Computed values

GGA-PBEsol gives monoclinic BaRuO3 (space group P21/m) an elastic Debye temperature of 409.4 K. GGA-PBEsol predicts that cubic AgInSn (space group F-43m) has a formation energy of -0.03 eV per atom. GGA-PBEsol gives InAl3N3As (space group Cm) (on the lattice of InAl3N3P) a mean distance to the nearest neighbour of 1.946 Å and a mean distance from the As site to its 4 nearest neighbours of 2.444 Å. MS-B86bl gives orthorhombic ordered HfTiHgAl0.5Ga0.5 (space group Pmm2) a density of states within about 0.4 eV of the Fermi level of 0.812 states/eV per atom. BEEF-vdW predicts that hexagonal Zr4GaSiC2 (space group P-6m2) (+2.4% equibiaxial strain in (10-10)) has a density of states within about 0.2 eV of the Fermi level of 0.374 states/eV per atom. GGA-PBEsol predicts that tetragonal Sr2Zn3Al5 (space group P-4m2) has a volume of 20.6 Å³ per atom. sX-LDA gives rhombohedral ordered InP0.5As0.5 (space group R-3m) a calculated band gap of 0.51 eV. GGA-PBEsol predicts that BaIn2O4 (space group P21/m) (+1.6% biaxial strain in the (100) plane) has a mean electron effective mass of 0.32 electron masses. BEEF-vdW gives Co3CuO (space group Pm-3m) an elastic constant C44 of 58.82 GPa, a largest spin moment on one atom of 1.333 μB, a Poisson's ratio (Hill average) of 0.313, a longitudinal speed of sound in a polycrystal of 5.816 km/s, a transverse speed of sound in a polycrystal of 3.033 km/s and an elastic Debye temperature of 455.2 K. HSE predicts that orthorhombic ordered Cd0.5Zn0.5PbO2 (space group Imm2) (remark: doubtful: it relaxed to a cell whose proportions differ from the given one's by over 8%) has a mean electron effective mass of 0.38 electron masses. HSE gives BaSrB2F10 (space group Imm2) a formation energy of -3.49 eV per atom. MACE-MPA-0 (machine-learned potential) gives orthorhombic NdCo2Cd (space group Pmma) a volume of 19.0 Å³ per atom.